Formula	System	Theory	Remark	Local s spin magnetization inside the PAW sphere [electrons]	Atomic p spin population (PAW sphere) [electrons]
amorphous InGaZnO<sub>4</sub> generated with a cooling rate of 270 K/ps	O atom (neighbours Ga at 1.83 Å (which has 4 O), In at 2.20 Å (5 O), In at 2.26 Å (7 O), In at 2.41 Å (5 O); 3.68 Å from the defect) at an O vacancy holding one H (charge 0; as H on metal; the missing O was bonded to 1 In, 1 Ga and 2 Zn; nearest metals Zn at 1.7 Å, In at 2.1 Å, Ga at 2.3 Å, Zn at 2.4 Å and In at 3.4 Å)	DFT-r2SCAN	a learned potential made the glass; it may ionize in a larger cell; this form is never the stable one in HSE06	0.007	0.047